When NaCaPd8Al2 [P4/nmm, no. 129] is calculated with r²SCAN, the bulk modulus B is 118 GPa. We ran PBE0 on NiAl2GeO6 [R3, no. 146] and found that its calculated energy band gap is 6.3 eV. We ran r²SCAN+U on Sr18Co12O35 [P1, no. 1] and found that its modulus of elasticity in shear is 51 GPa and its modulus of elasticity is 131 GPa. When Ca2Th2C5 [Pbam, no. 55] is calculated with r²SCAN, the mean atomic volume is 17 Å³/atom. When a dilute Cu solute in Fe7Co9 [Pm-3m] is calculated with r²SCAN, the enthalpy of dissolution per Cu atom is 0.18 eV, the solution enthalpy ΔH_sol of Cu at the solid solubility limit is 0.18 eV, the V(cell with one Cu solute) − V(pristine cell) is -0.1 Å³ and the ΔH_sol(saturation) − ΔH_sol(elemental reference) is 0.00 eV. We ran r²SCAN+rVV10 on GeSb4Te4 [P-3m1, no. 164] and found that its bulk modulus B is 37 GPa. We ran r²SCAN on Ca2Sn3GeP4 [R-3m, no. 166] and found that its formation energy from the elements is -0.4 eV atom⁻¹. We ran r²SCAN+rVV10 on Zr3Se2 [I4/mmm, no. 139] and found that its modulus of elasticity in shear is 52 GPa and its modulus of elasticity is 125 GPa. When Cu19O10 [P2/m] is calculated with r²SCAN+U+rVV10, the total magnetic moment per atom is 0.0 μB per atom. When BaSi3O7 [P21/c, no. 14] is calculated with HSE, the total magnetic moment per atom is 0.0 μB per atom. When LaCuI4 [P4/nbm, no. 125] is calculated with r²SCAN+D4, the mean atomic volume is 36 Å³/atom. We ran HSE on Li2SiO3 [Cmc21, no. 36] and found that its calculated Eg (direct) is 7.49 eV, its density is 2.54 g/cm3 and its ΔE vs. competing phases is -38 meV/atom. In experiments on Li2SiO3 (Cmc21), the density is 2530 kg/m³ (298 K, theoretical density). We ran r²SCAN+rVV10 on interstitial Ag in Mg10Cd4SnTe16 [Pma2, no. 28] and found that its lattice volume expansion due to a single silver interstitial is 24.2 Å³ and its change in total cell magnetisation on addition of one silver atom is 0.00 Bohr magnetons. When interstitial H in LiHf3N4 [Pm-3m, no. 221] is calculated with r²SCAN, the binding energy of a single interstitial H atom is -0.49 eV, the lattice volume expansion due to a single hydrogen interstitial is 3.4 Å³ and the change in total cell magnetisation on addition of one hydrogen atom is 0.00 Bohr magnetons. We ran r²SCAN+rVV10 on RbCa2Cl5 [C2/m, no. 12] and found that its density is 2.04 g/cm3, its ΔE vs. competing phases is 79 meV/atom and its cohesive energy of the solid is 4.11 eV atom⁻¹. When Be2Sn3Se3S3Br4 [P2/m, no. 10] is calculated with r²SCAN, the mean atomic volume is 31 Å³/atom. When a (021)-oriented surface of Ta5GaSi3 [Pnma, no. 62] is calculated with r²SCAN (remark: perhaps lowered by a distortion), the γ_surf is 2.1 J m⁻². When AuReN2 [R-3m, no. 166] is calculated with r²SCAN, the density is 14.39 g/cm3, the ΔE vs. competing phases is 280 meV/atom, the cohesive energy of the solid is 4.90 eV atom⁻¹ and the DOS(EF) is 0.51 per eV per atom. When a (0001)-oriented surface of RbY2ThO2N2 [R-3m, no. 166] is calculated with r²SCAN+rVV10, the vacuum work function is 2.6 eV. We ran r²SCAN on CoReN2 [P-6, no. 174] and found that its largest atom-resolved magnetic moment is 1.93 Bohr magnetons, its μ0M is 0.00 T and its energy advantage of parallel spin alignment over the best alternative arrangement is -7 meV per magnetic atom. We ran r²SCAN+rVV10 on Ta2W3Mo2As2 [I4/mmm, no. 139] and found that its total magnetic moment per atom is 0.0 μB per atom. We ran r²SCAN on Ba12SrO6(O2)7 [I4mm] and found that its total magnetic moment per atom is 0.0 μB per atom. We ran r²SCAN on a (321)-oriented surface of MnFe6Si [Pm-3, no. 200] and found that its γ_surf is 2.2 J m⁻². When a (001)-oriented surface of NiPd2Te2 [C2, no. 5] (NSP calculation) is calculated with r²SCAN, the vacuum work function is 4.7 eV.